Calculations on calcium dioxide (CaO2) in Immm with DFT (LDA) yield a theoretical Eg^dir of 2.195 eV. With optB86b-vdW, we obtain for Ag2Cu in P4/mmm (remark: doubtful: it includes the strain energy of another functional's geometry) a formation enthalpy of 0.06 eV per atom.